cluster of 2 Mg atoms on Ir(111) (putative global minimum, unreacted with the surface) was studied in RPBE (remark: the same calculation in r2SCAN+rVV10 missed its lab check), where its −E_form per atom of the adsorbed cluster, relative to isolated adatoms (positive = stable) equals -0.07 eV, its ΔE for detaching one adatom to infinite separation on the surface equals -0.14 eV, its energy per atom relative to the bulk metal equals -0.78 eV and its Eb = (E_slab + n E_atom − E_cluster/slab)/n equals 2.12 eV. Within r²SCAN+rVV10, Au_4 cluster on 1L-MoSe2 (putative global minimum, unreacted with the surface) (remark: this method missed its lab check) is found to have a −E_form per atom of the adsorbed cluster, relative to isolated adatoms (positive = stable) of 1.26 eV, a ΔE for detaching one adatom to infinite separation on the surface of 2.00 eV, an energy per atom relative to the bulk metal of 1.52 eV, an Eb = (E_slab + n E_atom − E_cluster/slab)/n of 2.30 eV and a fragmentation energy into adsorbed clusters of 2 and 2 atoms of 1.36 eV. Within PBEsol, Mg_6 on β-Mo2N-structured tetragonal W2N(001), bare surface (putative global minimum, unreacted with the surface) (remark: the same calculation in r2SCAN+rVV10 missed its lab check; a larger cell may hold a lower, longer shape; the surface is metastable, as it has a lower form) is found to have a −E_form per atom of the adsorbed cluster, relative to isolated adatoms (positive = stable) of 0.28 eV, a ΔE for detaching one adatom to infinite separation on the surface of 0.31 eV, an energy per atom relative to the bulk metal of -0.65 eV, an Eb = (E_slab + n E_atom − E_cluster/slab)/n of 2.37 eV, a fragmentation energy into adsorbed clusters of 4 and 2 atoms of 0.42 eV and a fragmentation energy into adsorbed clusters of 3 and 3 atoms of 0.54 eV. Within RPBE, a 6-atom Zn cluster on bare RuAl(110) (lowest form found, unreacted with the surface) (remark: the same calculation in r2SCAN+rVV10 missed its lab check; a larger cell may hold a lower, longer shape) is found to have a −E_form per atom of the adsorbed cluster, relative to isolated adatoms (positive = stable) of 0.10 eV, a ΔE for detaching one adatom to infinite separation on the surface of 0.20 eV, an energy per atom relative to the bulk metal of -0.53 eV, an Eb = (E_slab + n E_atom − E_cluster/slab)/n of 1.27 eV, a fragmentation energy into adsorbed clusters of 4 and 2 atoms of 0.29 eV and a fragmentation energy into adsorbed clusters of 3 and 3 atoms of -0.20 eV. Within r²SCAN+rVV10, a 6-atom Mn cluster on bare WC(0001), ending in W (lowest form found, unreacted with the surface) (remark: this method missed its lab check; a larger cell may hold a lower, longer shape) is found to have a −E_form per atom of the adsorbed cluster, relative to isolated adatoms (positive = stable) of 0.40 eV, a ΔE for detaching one adatom to infinite separation on the surface of 0.74 eV, an Eb = (E_slab + n E_atom − E_cluster/slab)/n of 3.46 eV, a fragmentation energy into adsorbed clusters of 4 and 2 atoms of 1.13 eV and a fragmentation energy into adsorbed clusters of 3 and 3 atoms of 0.74 eV. a 4-atom Re cluster on bare β-Si3N4(0001) (lowest form found, unreacted with the surface) was studied in HSE06+D3(BJ)//r²SCAN+rVV10 (remark: the same calculation in r2SCAN+rVV10 missed its lab check; the surface is metastable, as it has a lower form), where its −E_form per atom of the adsorbed cluster, relative to isolated adatoms (positive = stable) equals 0.16 eV and its Eb = (E_slab + n E_atom − E_cluster/slab)/n equals 5.85 eV. a 2-atom Co cluster on bare CoSi2(111), ending in a Si-Co-Si trilayer (putative global minimum, unreacted with the surface) was studied in RPBE (remark: the same calculation in r2SCAN+rVV10 missed its lab check; the flat form isn't level), where its −E_form per atom of the adsorbed cluster, relative to isolated adatoms (positive = stable) equals -0.76 eV, its ΔE for detaching one adatom to infinite separation on the surface equals -1.52 eV, its energy per atom relative to the bulk metal equals 0.24 eV and its Eb = (E_slab + n E_atom − E_cluster/slab)/n equals 4.11 eV. Mg_4 supported on Si(100)(2×1)-H, two H per dimer (one on each dimer atom) (putative global minimum, unreacted with the surface) was studied in rev-vdW-DF2 (remark: the same calculation in r2SCAN+rVV10 missed its lab check; the intact adatom is only metastable; rests on an intact structure that is metastable against reacting with the surface), where its −E_form per atom of the adsorbed cluster, relative to isolated adatoms (positive = stable) equals 0.16 eV and its ΔE for detaching one adatom to infinite separation on the surface equals 0.16 eV. Within PBEsol, manganese cluster (n = 2) on a bare RuO2(110) substrate (putative global minimum, unreacted with the surface) (remark: the same calculation in r2SCAN+rVV10 missed its lab check; the slab's magnetism may be an artefact) is found to have a −E_form per atom of the adsorbed cluster, relative to isolated adatoms (positive = stable) of 0.11 eV, a ΔE for detaching one adatom to infinite separation on the surface of 0.22 eV and an Eb = (E_slab + n E_atom − E_cluster/slab)/n of 4.08 eV. Mn_4 on O-terminated TiN(111), O filling every site of the next N layer (putative global minimum, unreacted with the surface) was studied in PBEsol (remark: the same calculation in r2SCAN+rVV10 missed its lab check; an idealized termination), where its −E_form per atom of the adsorbed cluster, relative to isolated adatoms (positive = stable) equals -0.19 eV, its ΔE for detaching one adatom to infinite separation on the surface equals -0.22 eV, its Eb = (E_slab + n E_atom − E_cluster/slab)/n equals 2.83 eV and its fragmentation energy into adsorbed clusters of 2 and 2 atoms equals 0.29 eV. a Mn cluster with 5 atoms on θ-TaN(0001), the next N sites being fully occupied by NH (putative global minimum, unreacted with the surface) was studied in RPBE (remark: the same calculation in r2SCAN+rVV10 missed its lab check; rests on an intact structure that is metastable against reacting with the surface; an idealized termination), where its −E_form per atom of the adsorbed cluster, relative to isolated adatoms (positive = stable) equals -0.15 eV, its ΔE for detaching one adatom to infinite separation on the surface equals -0.17 eV and its Eb = (E_slab + n E_atom − E_cluster/slab)/n equals 1.61 eV. Within r²SCAN+rVV10, magnesium cluster (n = 5) on a bare MgO(100) substrate (putative global minimum, unreacted with the surface) (remark: this method missed its lab check; a larger cell may hold a lower, longer shape) is found to have a −E_form per atom of the adsorbed cluster, relative to isolated adatoms (positive = stable) of 0.28 eV, a ΔE for detaching one adatom to infinite separation on the surface of 0.36 eV, an energy per atom relative to the bulk metal of 0.99 eV, an Eb = (E_slab + n E_atom − E_cluster/slab)/n of 0.83 eV and a fragmentation energy into adsorbed clusters of 3 and 2 atoms of 0.90 eV. Within rev-vdW-DF2, Mg3/4H-SiC(0001):H (one H on each top-layer Si) (putative global minimum, unreacted with the surface) (remark: the same calculation in r2SCAN+rVV10 missed its lab check) is found to have a −E_form per atom of the adsorbed cluster, relative to isolated adatoms (positive = stable) of 0.13 eV, a ΔE for detaching one adatom to infinite separation on the surface of 0.31 eV, an energy per atom relative to the bulk metal of 1.12 eV and an Eb = (E_slab + n E_atom − E_cluster/slab)/n of 0.26 eV.